Calculations on orthorhombic Fe6CoAl intermetallic (#65) with DFT-r2SCAN yield a V/N of 11.9 Å^3/atom.
With DFT-r2SCAN, we obtain for tetragonal SrIr2Zn9 intermetallic (#141) a V/N of 16.1 Å^3/atom.
With r2SCAN+rVV10, we obtain for orthorhombic NaCa2Br5 (sodium calcium bromide) (#63) a V/N of 34.5 Å^3/atom.
With DFT-r2SCAN, we obtain for NiRuZnGe (F-43m) a V/N of 12.7 Å^3/atom.